## baddeleyite (ZrO2), substitutional Ga impurity at the Zr site adjacent to a substitutional Ga impurity at the Zr site, charge 0
r²SCAN results
remark: such values missed their lab check
initial-state O 1s core-level binding energy shift relative to the pristine crystal for an atom 5.0 Å from the defect center: 0.34 eV
initial-state O 1s core-level binding energy shift relative to the pristine crystal for an atom 5.2 Å from the defect center: 0.07 eV

## Ir (space group Fm-3m), adsorbed atomic O on the (111) surface, unreconstructed, with the B step (close-packed, with a triangular microfacet), on the vicinal (332) surface with terraces 12.5 Å wide, one O per 8.1 Å of step
GGA-PBEsol results
remark: the same calculation in r2SCAN+rVV10 missed its lab check
energy gain on moving from the preferred terrace site to the preferred step site (positive if more stable at the step): 0.67 eV
change in step energy per unit length on moving O from the terrace to the step: -83 meV/Å
log10 enrichment factor of the preferred step site over the preferred terrace site from dilute-limit Boltzmann statistics at 25 °C: 11.4
log10 enrichment factor of the preferred step site over the preferred terrace site from dilute-limit Boltzmann statistics at 200 °C: 7.2
log10 enrichment factor of the preferred step site over the preferred terrace site from dilute-limit Boltzmann statistics at 400 °C: 5.0

## (100)-oriented HfF4 surface, ligand transfer F* + HCOOH → HCOO* + HF, which hands HCOO to a top Hf atom (originally bonded to 6 F), 1.52 nm² cell
transition-state theory on HSE06-D3(BJ)//r2SCAN+rVV10 results
remark: r2SCAN+rVV10 missed its lab check on barriers; the products lie above the transition state
log10 r (r in s⁻¹ per free site) from the gas phase at 1 Torr, 350 °C: 2.2
log10 of the unimolecular rate constant in s⁻¹ at 150 °C, adsorbed state to transition state: -2.1
log10 of the unimolecular rate constant in s⁻¹ at 250 °C, adsorbed state to transition state: 0.7
log10 of the unimolecular rate constant in s⁻¹ at 350 °C, adsorbed state to transition state: 2.6

## GaAl3P4 (space group P-43m), B interstitial defect, an ordered alloy
r²SCAN results
closest boron–phosphorus distance, charge state +3: 1.98 Å
closest boron–phosphorus distance, charge state +1: 1.89 Å
closest boron–phosphorus distance, charge state 0: 1.89 Å
closest boron–phosphorus distance, charge state -1: 1.83 Å

## TaSi2 (space group P6222), unsupported Ø 0.58 nm nanowire with [10-10] axial orientation, made, 15 atoms per repeat, as Ta5Si10, 300 K, current along the wire
r²SCAN results
remark: not checked against measurements; partly reconstructed from the ideal cut; another spin state competes
conductance in the ballistic limit (Fermi energy shifted by -0.2 eV): 0.998 G₀
conductance in the ballistic limit (Fermi energy shifted by -0.1 eV): 1.07 G₀
conductance in the ballistic limit (Fermi energy shifted by +0.1 eV): 1.99 G₀
conductance in the ballistic limit (Fermi energy shifted by +0.2 eV): 2.00 G₀

## CdTe, substitutional C impurity at the Cd site
r2SCAN+rVV10 results
number of unpaired electrons in the +2 charge state: 0.0
number of unpaired electrons in the +1 charge state: 1
number of unpaired electrons in the 0 charge state: 0.0
local magnetic moment on the C atom in charge state +1, within its PAW sphere: 0.14 Bohr magnetons

## bond scission in SiH3SiH* to give SiH3* and SiH* on NiSi(010) with a mixed Ni–Si termination (axis convention b < a < c)
harmonic transition-state theory on optB88-vdW//rev-vdW-DF2 results
remark: the same calculation in rev-vdW-DF2 missed its lab check on barriers; the saddle has no imaginary mode on a rigid slab; the saddle is mainly another motion than the bond's breaking
log10 of the forward rate coefficient in s⁻¹ at 200 °C: 8.7
log10 of the forward rate coefficient in s⁻¹ at 300 °C: 9.5
log10 of the forward rate coefficient in s⁻¹ at 400 °C: 10.0

## low-cristobalite SiO2(101) carrying 4.9 single silanol (≡Si–OH) sites per nm², etch step (*O)2(*S)SiF + HF(g) + NH3(g) → (*O)2SiF2 + *SH + NH3(g) (HF breaking the Si-S back bond, with NH3 as the proton's relay; S in place of one of the site's O neighbours), 1.63 nm² cell
rev-vdW-DF2//r2SCAN+rVV10 results
remark: r2SCAN+rVV10 missed its lab check on barriers; a proton is already shared or passed in the adsorbed state
ΔE‡ relative to the adsorbed reactants: 1.24 eV
overall activation energy (maximum energy rise from any state to any later state, desorption included): 1.74 eV

## amorphous phase of In-Ga-Zn-O with 2:1:2 cation stoichiometry, O atom (neighbours Ga at 1.85 Å (which has 4 O), Zn at 2.04 Å (4 O), In at 2.07 Å (5 O); 1.38 Å from the defect) at an O vacancy (charge +2; the missing O was bonded to 2 In and 1 Ga; nearest metals Ga at 2.0 Å, In at 2.4 Å, In at 2.4 Å, Zn at 3.1 Å and Ga at 3.3 Å), 1 eV broadening, energy scale calibrated to ZnO's measured peak
r2SCAN with half a core hole results
remark: not checked against measurements; a learned potential made the glass
O K-edge σ_abs at peak 1 of 4: 0.87 Mb
oxygen K-edge photoabsorption cross section at peak 2 of 4: 1.03 Mb
absolute height of the 3rd of 4 oxygen K-edge absorption peaks: 0.61 Mb
maximum cross-section of the 4th of 4 peaks in the O K-edge absorption spectrum: 0.72 Mb

## 4H-SiC, substitutional S impurity at the Si site, 4H polytype, charge 0, Cs symmetry, further mode above the host's phonon bands: the 2nd highest of 2, largest on a C with 3 Si as neighbours
r²SCAN results
ν_harm: 1009 cm⁻¹

## a-InGaZnO4 surface at a coverage of 6.9 OH/nm², band of the rock of CH3 bonded to C (mixed with the rock of CH2 bonded to C and O; the 3rd highest in wavenumber of 3 such; 4 modes per cell) at the reacting site after the step O-H* + Si(OEt)4 → O-Si(OEt)3* + EtOH, 1.2 nm² cell
rev-vdW-DF2 results
remark: such values missed their lab check in r2SCAN+rVV10; one small patch, and a learned potential made the glass; the product may have lower forms
mean harmonic wavenumber weighted by IR intensity: 774 cm⁻¹

## O vacancy near the SiO2/4H-SiC interface on the polar basal-plane faces, 1.2 Å into the amorphous SiO2 from interface 2, the C face, (000-1), of 4H-SiC against SiO2, total charge 0, reaction: among the atoms of Si-Si + H2, a step that breaks H-H and forms Si-H and Si-H
HSE results
remark: one path at one site in one model; not checked against measurements
relative energy of the initial state (zero: separated neutral site and H2 gas molecule): 0.01 eV
final-state energy on the reaction path, measured from the unreacted neutral site and isolated H2: -2.03 eV